DFT results

NbRuO4 (space group Cmmm) was studied in SevenNet-0 (machine-learned potential), where its VRH shear modulus G equals 59.46 GPa and its Young's modulus E in the Hill approximation equals 163.6 GPa. Within GGA-PBEsol, the (010) surface of Ge2NPO (space group Cc) (9.3 Å film) is found to have a surface energy γ of 0.95 J/m^2. Within MACE-MPA-0 (machine-learned potential), a Ge dopant on an In site (Ge_In) (site 2 of 2) in InB2N3 (space group P3m1) (substituted fraction x = 1/8) is found to have a substitutional energy of -2.21 eV. the LiC(010) surface (space group Immm) (thickness t = 7.2 Å) was studied in r²SCAN, where its calculated VBM–CBM gap equals 3.03 eV.